crystal; space group; system; functional; remark; result
monoclinic O3Sc2; C2/m; (100) surface, 16.9 Å thick layer; MACE-MPA-0 (machine-learned potential); -; surface energy 1.04 J/m²
tetragonal CoNiSi4; P4/mmm; Zn substituting for Co, 1 of 4 replaced; DFT-LDA; -; density of states within about 0.4 eV of the Fermi level 0.262 states/eV per atom
tetragonal CuO2Sn; P4mm; freestanding sheet, 5-layer stack; LDA+U; doubtful; work function 5.58 eV
tetragonal AgInS2; -; (110) surface, 6.3 Å thick layer; r²SCAN; -; surface energy 0.45 J/m²
hexagonal GeSn; P63mc; (10-10) surface, 11.2 Å thick hydrogen-passivated film; DFT-LDA; -; electron affinity 4.18 eV
orthorhombic Mo2Se3Te; Pmc21; -; PET-MAD-S 1.6+D3(BJ) (machine-learned potential); without LO-TO splitting; highest zone-center phonon frequency 336 cm⁻¹
tetragonal BaPPd2Sb; P4mm; -; GGA-PBEsol; -; "lattice constant a 4.328 Å; lattice constant c 6.021 Å; density 7.404 g/cm³; mean distance to the nearest neighbour 2.678 Å; mean distance from P to its 5 nearest neighbours 2.477 Å"
monoclinic HfN3NbZr; P21/m; -; MACE-MPA-0 (machine-learned potential); -; lowest optical phonon at the zone centre (negative if imaginary) 90.28 cm⁻¹
AgIn; C2/m; -; GGA-PBE; -; "lattice constant a 5.146 Å; lattice constant b 3.658 Å; lattice constant c 4.914 Å; density 8.478 g/cm³; mean distance to the nearest neighbour 2.907 Å; β of the conventional cell 109.4 °"
monoclinic Al2LiNaO4; C2/m; -; SevenNet-0 (machine-learned potential); -; formation energy -2.65 eV per atom
hexagonal Na3Sb; P63/mmc; (0001) surface, 19.1 Å film; r²SCAN; -; "mean distance to the nearest neighbour 3.101 Å; distance between the film's outermost nuclei 17.21 Å; shortest distance between two atoms 3.071 Å"
rhombohedral PbSSeSn; R3m; neutral interstitial H atom, calculated in a cell of 28 atoms; GGA-PBE; -; largest shift of a host atom 0.461 Å
hexagonal As2S3Y4; P-6m2; -; optB88-vdW; -; volume 25.6 Å³ per atom
Ga4SnO8; C2/m; Cl substituting for O (next to 1 Ga and 2 Sn), 6.25% Cl; GGA-PBEsol; -; "lattice constant a 12.21 Å; lattice constant b 3.134 Å; lattice constant c 9.892 Å; mean distance from the doped site to its 3 nearest neighbours 2.569 Å; change in volume per atom 3.445 %"
hexagonal CIn2O; P-6m2; (11-20) surface, 7.7 Å thick layer; DFT-LDA; doubtful; density of states within about 0.2 eV of the Fermi level 0.047 states/eV per atom
NaTl; Fd-3m; In substituting for Tl, 25% In; GGA-PBE; -; density of states within about 0.4 eV of the Fermi level 0.379 states/eV per atom